crystal; case; theory; remark; result
monoclinic ZrO2 (P21/c) alloyed with Y and Ta at 12.5% and 12.5% of the metal sites, respectively; stress-free, one quasi-random Zr24Y4Ta4O64 cell; HSE06 on r2SCAN+rVV10 geometries; not checked against measurements; computed E_gap (counting any defect levels) 4.98 eV
La-doped m-ZrO2 (P21/c, 12.5% cation substitution, charge-compensating vacancies at 3.12% of O sites, dopants sequentially filling neighboring cation planes normal to the polar-phase b axis); stress-free, Zr28La4O62 cell; HSE06; not checked against measurements; computed E_gap (counting any defect levels) 5.02 eV
Si-doped monoclinic HfO2 (P21/c) with 6.25% of cation sites substituted; clamped to the polar phase's (001) plane at -2% biaxial strain, in its own lowest orientation, one quasi-random Hf30Si2O64 cell; HSE06 on r2SCAN+rVV10 geometries; not checked against measurements; computed E_gap (counting any defect levels) 5.45 eV
wurtzite Zn0.67Mg0.33O with Al on 4.17% of the cation sites and compensating vacancies on 2.08% of the cation sites; stress-free, one quasi-random Zn29Mg16Al2O48 cell; LDA; the same calculation in HSE06 missed its lab check; computed E_gap (counting any defect levels) 1.21 eV
monoclinic P21/c HfO2 with 6.25% cation-site Y doping and 1.56% of O sites vacant for charge compensation; clamped to the polar phase's (001) plane at +3% biaxial strain, in its own lowest orientation, one quasi-random Hf30Y2O63 cell; HSE06 on r2SCAN+rVV10 geometries; not checked against measurements; computed E_gap (counting any defect levels) 5.12 eV
rock salt AlN with Zn on 12.5% of the cation sites and Hf on 12.5% of the cation sites; stress-free, one quasi-random Al36Zn6Hf6N48 cell; r²SCAN; the same calculation in HSE06 missed its lab check; computed E_gap (counting any defect levels) 2.13 eV
HfO2 in space group Pca2₁ (No. 29); (111) film at +1% biaxial strain, uniform polarization reversal with the polar and spacer layers swapping roles; HSE06 on r2SCAN+rVV10 geometries; -; computed E_gap (at the transition state) 6.61 eV
rock salt GaN with Ca on 8.33% of the cation sites and Hf on 8.33% of the cation sites; stress-free, one quasi-random Ga40Ca4Hf4N48 cell; HSE06 on r2SCAN+rVV10 geometries; this method missed its lab check; computed E_gap (counting any defect levels) 2.67 eV
a 4-layer stack of WS2 in AbA CaC AbA BcB stacking; sites lettered from the bottom, anions in capitals; HSE06 on r2SCAN+rVV10 geometries; not checked against measurements; computed E_gap 1.71 eV
R-type MoS2 homobilayer with AbA BcB stacking; under a vertical pressure of 0.5 GPa, sites lettered from the bottom, anions in capitals; HSE06 on r2SCAN+rVV10 geometries; not checked against measurements; computed E_gap 1.66 eV
w-ZnO:Sr with Sr at 4.17% of cation sites; stress-free, one quasi-random Zn46Sr2O48 cell, lowest unconstrained path found for polarization reversal in 48 formula units; HSE06 on r2SCAN+rVV10 geometries; -; computed E_gap (at the transition state) 2.67 eV
charge-compensated Bi-doped tetragonal Hf0.5Zr0.5O2 (P42/nmc) with Bi on 12.5% of cation sites and vacancies on 3.12% of O sites; stress-free, one quasi-random Hf14Zr14Bi4O62 cell; HSE06 on r2SCAN+rVV10 geometries; "not checked against measurements; the tetragonal cell is distorted, and is tetragonal only on average"; computed E_gap (counting any defect levels) 4.42 eV
Cr-substituted AlN in the rocksalt structure (Cr cation-site fraction 8.33%); stress-free, one quasi-random Al44Cr4N48 cell; PBEsol; "the same calculation in HSE06 missed its lab check; an electronic state is unsure"; computed E_gap (counting any defect levels) 0.98 eV
antipolar orthorhombic (Pbca) Hf0.5Zr0.5O2 with Ta on 3.12% of the cation sites and N on 1.56% of the anion sites; stress-free, one quasi-random Zr16Hf15TaO63N cell; HSE06 on r2SCAN+rVV10 geometries; not checked against measurements; computed E_gap (counting any defect levels) 5.12 eV
polar orthorhombic (Pca21) ZrO2 with N on 3.12% of the anion sites and compensating vacancies on 1.56% of the O sites; (001) film at -2% biaxial strain, Zr32O61N2 cell; HSE06 on r2SCAN+rVV10 geometries; not checked against measurements; computed E_gap (counting any defect levels) 4.73 eV
wurtzite AlN doped with In (16.7% of all cation sites), with the dopants filling adjacent c-planes in sequence; stress-free, Al40In8N48 cell; HSE06 on r2SCAN+rVV10 geometries; this method missed its lab check; computed E_gap (counting any defect levels) 3.52 eV
Si-doped wurtzite Al0.75Sc0.25N with Si on 6.25% of cation sites and charge-compensating vacancies on 2.08% of cation sites; (0001) film at +1% biaxial strain, one quasi-random Al32Sc12Si3N48 cell; HSE06 on r2SCAN+rVV10 geometries; this method missed its lab check; computed E_gap (counting any defect levels) 3.97 eV
tetragonal (P42/nmc) ZrO2 with Y on 12.5% of the cation sites, Ti on 6.25% of the cation sites and compensating vacancies on 3.12% of the O sites; stress-free, one quasi-random Zr26Y4Ti2O62 cell; r2SCAN+rVV10; not checked against measurements; computed E_gap (counting any defect levels) 3.75 eV
charge-compensated Cd-doped tetragonal ZrO2 (P42/nmc) with Cd on 6.25% of cation sites and vacancies on 3.12% of O sites; stress-free, one quasi-random Zr30Cd2O62 cell; r2SCAN+rVV10; not checked against measurements; computed E_gap (counting any defect levels) 3.94 eV
GaN:B (20.8 cat%), layered hexagonal structure with the layers fixed flat; stress-free, one quasi-random Ga38B10N48 cell; PBEsol; the same calculation in HSE06 missed its lab check; computed E_gap (counting any defect levels) 1.61 eV
antipolar o-ZrO2 (Pbca) with Ti substituted at 6.25% of the cation sites; clamped to the polar phase's (001) plane at +1% biaxial strain, in its own lowest orientation, one quasi-random Zr30Ti2O64 cell; r²SCAN; not checked against measurements; computed E_gap (counting any defect levels) 3.37 eV
TiO2/HfO2 superlattice (rutile phase, (001) stacking); 5 and 1 cation planes in turn, stress-free, space group C2/m; DD-PBE0 on r2SCAN+rVV10 geometries; "not checked against measurements; the rutile cell can't hold a distortion that may lower it"; computed E_gap 3.29 eV
perovskite SrTiO3 supercell of 8 formula units with 1 Ti replaced by Ca and 1 O removed; lowest arrangement found, stress-free, space group P1; DD-PBE0 on r2SCAN+rVV10 geometries; not checked against measurements; computed E_gap 3.70 eV
polar orthorhombic HfO2 (space group 29) with cation-site Co at 3.12% and compensating O vacancies on 1.56% of the O sublattice; stress-free, one quasi-random Hf31CoO63 cell; LDA; not checked against measurements; computed E_gap (counting any defect levels) 0.41 eV
Dy-substituted GaN in the rocksalt structure (Dy cation-site fraction 8.33%); stress-free, one quasi-random Ga44Dy4N48 cell; LDA; "the same calculation in HSE06 missed its lab check; 4f levels left out"; computed E_gap (counting any defect levels) 0.62 eV
antipolar o-Hf0.5Zr0.5O2 (Pbca) with Si substituted at 6.25% of the cation sites; clamped to the polar phase's (111) plane at +3% biaxial strain, in its own lowest orientation, one quasi-random Hf15Zr15Si2O64 cell; HSE06 on r2SCAN+rVV10 geometries; not checked against measurements; computed E_gap (counting any defect levels) 5.15 eV
P21/c Hf0.5Zr0.5O2 co-doped with 12.5% La and 6.25% Ge on the cation sublattice, charge-compensated by vacancies on 3.12% of O sites; stress-free, one quasi-random Hf13Zr13La4Ge2O62 cell; HSE06; not checked against measurements; computed E_gap (counting any defect levels) 5.02 eV
anatase TiO2 with 1 Hf for Ti in 8 formula units; (101) film at -2% biaxial strain, space group Cm; HSE06 on r2SCAN+rVV10 geometries; not checked against measurements; computed E_gap 3.77 eV
polar orthorhombic HfO2 (space group 29) with cation-site Mg at 3.12% and compensating O vacancies on 1.56% of the O sublattice; clamped to the polar phase's (111) plane at +2% biaxial strain, in its own lowest orientation, one quasi-random Hf31MgO63 cell; HSE06 on r2SCAN+rVV10 geometries; not checked against measurements; computed E_gap (counting any defect levels) 5.37 eV
w-Al0.67Sc0.33N:Ga with Ga at 8.33% of cation sites; (0001) film at 0% biaxial strain, one quasi-random Al28Sc16Ga4N48 cell; r²SCAN; the same calculation in HSE06 missed its lab check; computed E_gap (counting any defect levels) 3.76 eV
perovskite-type KNbO3; (001) film at -1% biaxial strain, space group Cm; DD-PBE0 on r2SCAN+rVV10 geometries; "not checked against measurements; functionals give different space groups"; computed E_gap 3.35 eV
polar orthorhombic Hf0.5Zr0.5O2 (space group 29) with cation-site Mg at 3.12% and compensating O vacancies on 1.56% of the O sublattice; (111) film at +1% biaxial strain, one quasi-random Zr16Hf15MgO63 cell, lowest unconstrained path found for polarization reversal in 32 formula units; HSE06 on r2SCAN+rVV10 geometries; the saddle is unconfirmed; computed E_gap (at the transition state) 5.74 eV